DFT results

Q: What does PBEsol give for Cs3LaY2S6 (Cm)?
A: The static dielectric constant is 12.8.

Task: estimate the PBEsol+D3 result for PNO (P4̄, tetragonal).
Answer: computed band gap 4.69 eV

Q: What does HSE06 give for HfAgNiCu (Pmmm, orthorhombic) (on the lattice of HfRhNiCu)?
A: The computed band gap is 0.00 eV.

Task: estimate the mBEEF result for Al₄LaY (F4̄3m, cubic).
Answer: volume 21.1 Å³ per atom

Task: estimate the PBEsol result for InGa₂AlO₆ (R3̄, rhombohedral) (+1.5% biaxial strain in the (0001) plane, other dimensions held).
Answer: computed smallest direct gap 2.482 eV

Task: estimate the HSE06 result for HgZnCdSe₃ (Cc, monoclinic).
Answer: density 6.303 g/cm³, mean distance to the nearest neighbour 2.536 Å, lattice constant a 7.341 Å, lattice constant b 12.76 Å, lattice constant c 7.331 Å and β of the conventional cell 109.2 °

Task: estimate the r2SCAN result for MgIr₂Ga (P4/mmm, tetragonal) (-0.75% biaxial strain in the (100) plane).
Answer: density of states within about 0.2 eV of the Fermi level 0.247 states/eV per atom, mean Fermi velocity 9.669 10⁵ m/s, energy relative to the unstrained cell 1.996 meV/atom and mean in-plane stress, positive in tension -3.050 GPa

Q: What does PBEsol give for MgCd₃Se₂Te₂ (Cmm2, orthorhombic)?
A: The volume is 30.7 Å³ per atom.

Task: estimate the r2SCAN+D3(BJ) result for TiSnPt₂S₇Te (Cm, monoclinic).
Answer: electron effective mass 0.37 electron masses

Q: What does PET-OMAD-S (machine-learned potential) give for Cs₂SCl₆ (Fm3̄m, cubic)?
A: The lowest optical phonon at the zone centre (negative if imaginary) is 49.76 cm⁻¹.

Task: estimate the r2SCAN result for SrPbF₆ (strontium hexafluoroplumbate) (Fm3̄m, cubic) (on the lattice of SrThF6).
Answer: static dielectric constant 5.6

Q: What does vdW-DF-cx give for KZn₂AlS₄ (I4̄2m, tetragonal)?
A: The computed band gap is 1.74 eV.

Task: estimate the PBEsol result for InGaAlN₃ (Cmc2₁, orthorhombic).
Answer: volume 12.3 Å³ per atom

Q: What does r2SCAN give for NaTe (P6₃/mmc, hexagonal)?
A: The density is 3.901 g/cm³, the mean distance to the nearest neighbour is 3.040 Å, the lattice constant a is 5.008 Å, the lattice constant c is 11.81 Å and the mean distance from the Te site to its first shell of neighbours is 2.833 Å.

Q: What does HISS give for Ag4IClBr2 (I-4)?
A: The elastic constant C13 is 27.22 GPa, the elastic constant C33 is 31.27 GPa, the elastic constant C44 is 6.84 GPa, the Poisson's ratio (Hill average) is 0.427, the longitudinal speed of sound in a polycrystal is 2.633 km/s and the transverse speed of sound in a polycrystal is 0.939 km/s.

Task: estimate the BLYP result for K₂HfRuO₆ (Fm3̄m, cubic).
Answer: magnetic moment 0.00 μB per atom